First-principles data

We ran r2SCAN+rVV10 on monoclinic La6CoPt2Br3 (#12) and found that its cobalt site moment is -0.31 Bohr magnetons.

We ran r2SCAN+U on cubic NaUF6 (#225) and found that its uranium site moment is 0.87 Bohr magnetons.

When NaTiI4 (P2/m) is calculated with r2SCAN+U+rVV10, the titanium site moment is 0.98 Bohr magnetons.

When cubic MgNbFe4 (#216) is calculated with r2SCAN, the magnesium site moment is -0.15 Bohr magnetons, the niobium site moment is -1.16 Bohr magnetons and the iron site moment is 2.36 Bohr magnetons.

When monoclinic Na2AgCeBr6 (#5) is calculated with r2SCAN+U, the cerium site moment is 1.01 Bohr magnetons.

When Li2Tl2USe4 (C2/m) is calculated with r2SCAN+rVV10, the uranium site moment is 2.00 Bohr magnetons.

We ran r2SCAN on monoclinic FeNiPt (#9) and found that its iron site moment is 3.25 Bohr magnetons, its nickel site moment is 0.74 Bohr magnetons and its platinum site moment is 0.36 Bohr magnetons.

When monoclinic Tl2Pb2NpO6 (#12) is calculated with r2SCAN+U, the neptunium site moment is 1.03 Bohr magnetons.

When NiRh4Pt3 (I4/mmm) is calculated with r2SCAN, the nickel site moment is 1.12 Bohr magnetons and the rhodium site moment is 0.55 Bohr magnetons.

When rhombohedral Pa2TeS (#166) is calculated with r2SCAN, the protactinium site moment is 0.36 Bohr magnetons.

We ran r2SCAN on monoclinic MnFe3Al (#14) and found that its manganese site moment is 3.32 Bohr magnetons and its aluminum site moment is -0.13 Bohr magnetons.

When C28H24Cl2CuN16O8 (P-1) is calculated with r2SCAN+rVV10, the copper site moment is 0.66 Bohr magnetons.

When cubic Ba2InReO6 (#225) is calculated with r2SCAN, the rhenium site moment is 0.94 Bohr magnetons and the oxygen site moment is 0.05 Bohr magnetons.

We ran r2SCAN on cubic ScNbCo4 (#216) and found that its scandium site moment is -0.27 Bohr magnetons, its niobium site moment is -0.47 Bohr magnetons and its cobalt site moment is 1.46 Bohr magnetons.

We ran r2SCAN on tetragonal YHfSi (#129) and found that its yttrium site moment is -0.08 Bohr magnetons and its hafnium site moment is 0.15 Bohr magnetons.

When monoclinic TaV6Mo2 (#12) is calculated with r2SCAN, the molybdenum site moment is -0.06 Bohr magnetons.

When tetragonal CoNi2Pt (#123) is calculated with r2SCAN, the cobalt site moment is 2.11 Bohr magnetons, the nickel site moment is 0.90 Bohr magnetons and the platinum site moment is 0.40 Bohr magnetons.

We ran r2SCAN on Li2AmN2 (P-3m1) and found that its americium site moment is 5.06 Bohr magnetons and its nitrogen site moment is -0.31 Bohr magnetons.

We ran r2SCAN+U on InMoF6 (Fm-3m) and found that its molybdenum site moment is 1.77 Bohr magnetons.

When Sc12Fe6Sn (Im-3) is calculated with r2SCAN, the scandium site moment is -0.19 Bohr magnetons, the iron site moment is 2.04 Bohr magnetons and the tin site moment is 0.04 Bohr magnetons.

When trigonal CeSiBO5 (#144) is calculated with r2SCAN+U, the cerium site moment is 0.95 Bohr magnetons.

We ran r2SCAN on orthorhombic Ti2NbPt3 (#74) and found that its niobium site moment is -0.06 Bohr magnetons.

We ran r2SCAN on LaY2Ni9 (R-3m) and found that its lanthanum site moment is -0.05 Bohr magnetons and its yttrium site moment is -0.05 Bohr magnetons.

When CaIn(BO3)2 (R-3) is calculated with r2SCAN, the oxygen site moment is 0.11 Bohr magnetons.